DFT results

formula, symmetry, system, functional, remark, result
InGaS2, R3m, -, SCAN, doubtful: it includes the strain energy of another functional's geometry, formation energy -0.71 eV/atom
CsAgCl2, "Cmcm, orthorhombic", "(001)-oriented surface, t_film = 5.8 Å", RPBE+D3(BJ), -, ionization energy 5.30 eV